First-principles data

compound & space group & theory & result \\
\hline
CaLa$_2$H$_8$ & Immm, no. 71 & r²SCAN & mean Bader atomic volume of calcium 13.4 Å3; mean Bader atomic volume of lanthanum 19.9 Å3; mean Bader atomic volume of hydrogen 9.3 Å3 \\
Y$_2$Ru$_2$Zn & C2/c, no. 15 & r²SCAN & orbital-resolved DOS at E$_F$ for Y 4d (eV⁻¹ per Y atom) 0.46; orbital-resolved DOS at E$_F$ for Ru 4d (eV⁻¹ per Ru atom) 0.77; orbital-resolved DOS at E$_F$ for Zn 3d (eV⁻¹ per Zn atom) 0.019 \\